Simulation summary

compound, symmetry, functional, reflectance (450 nm) [%], reflectance (550 nm) [%], reflectance (633 nm) [%], reflectance (650 nm) [%]
W2Mo, #69, DFT-r2SCAN, 54, 57, 56, 56
Zr2Ni2Ga, Immm, DFT-r2SCAN, 50, 49, 57, 59
Sr3Mg2In, #164, DFT-r2SCAN, 61, 66, 60, 59
LaPt2Sb2, #11, DFT-r2SCAN, 48, 48, 49, 49